Computed values

DFT (LDA) predicts that monoclinic CoNiGeSi (space group Pm, #6) (remark: doubtful: it includes the strain energy of another functional's geometry) has an energy of formation of -0.5 eV per atom. DFT (PBEsol) gives monoclinic ZnHfO3 (space group Cm, #8) (remark: doubtful: it includes the strain energy of another functional's geometry) an energy of formation of -2.6 eV per atom. DFT (PBE) predicts that orthorhombic Ca2CdGe (space group Fmmm, #69) has an energy of formation of -0.5 eV per atom. DFT (LDA) predicts that In2Ga3As5 (space group R3m) has an energy of formation of -0.3 eV per atom. DFT (LDA) gives Nb2Mo4IrPt (space group Pm) an energy of formation of -0.2 eV per atom. PBE+U gives monoclinic CaFe2Si4O12 (space group C2, #5) an energy of formation of -2.9 eV per atom. DFT (PBE) gives orthorhombic CsLuCuO3 (space group Imm2, #44) an energy of formation of -1.5 eV per atom. DFT (PBEsol) predicts that rhombohedral CaZnSeTe (space group R3m, #160) has an energy of formation of -1.0 eV per atom. DFT (PBEsol) gives monoclinic AuGaAl2Sb4 (space group Cm, #8) (remark: doubtful: it includes the strain energy of another functional's geometry) an energy of formation of 0.0 eV per atom. MACE-MPA-0 (machine-learned potential) gives tetragonal Ta3SbO10 (space group P4mm, #99) an energy of formation of -2.5 eV per atom. SCAN gives hexagonal Li2CdSn (space group P-6m2, #187) an energy of formation of 0.0 eV per atom. DFT (PBEsol) predicts that tetragonal Ga2NP (space group P-4m2, #115) has an energy of formation of -0.3 eV per atom. PBE+D3(BJ) predicts that Ga4PAs3 (space group P-4m2) has an energy of formation of -0.3 eV per atom. DFT (PBEsol) gives monoclinic ordered W0.75Mo0.25TiSi2 (space group Pm, #6) an energy of formation of -0.5 eV per atom. SevenNet-l3i5 (machine-learned potential) gives CoSi (space group Fm-3m) an energy of formation of 0.1 eV per atom. Experiment gives CoSi (P213) a formation enthalpy of -100 kJ/mol, or -0.52 eV/atom (298 K). PET-OMat-S (machine-learned potential) predicts that rhombohedral ordered Mg0.25Hg0.75S0.75Se0.25 (space group R3m, #160) has an energy of formation of -0.5 eV per atom.